Calculated properties

Crystal	Symmetry	Theory	Result
stannite Cu₂CdSiTe₄	-	strained cells' levels (r2SCAN, without spin-orbit coupling)	hole deformation potential 2.1 eV
Pr₃Ni₄Si₄	Immm, no. 71	Meep, on r2SCAN	image contrast of the mask's dense lines 94.7 %; mask's best-focus shift between two pitches 6.6 nm